r2SCAN gives K2CoH7 in Imm2 (non-spin-polarized) a formation energy of -0.2 eV/atom.

r²SCAN+rVV10 predicts that Bi2Sn2Ge5Te10 in R3m has a formation energy of -0.1 eV/atom.

PBE gives TbRh2Si2 in I4/mmm a formation energy of -1.1 eV/atom.

r²SCAN+rVV10 predicts that LuHBr in R-3m has a formation energy of -1.4 eV/atom.